DFT results

Q: What does r²SCAN+U give for triclinic V9O10 (#2)?
A: The formation enthalpy is -2.23 eV/atom.

Task: estimate the r²SCAN result for trigonal Hf2N2S (#164).
Answer: formation enthalpy -2.00 eV/atom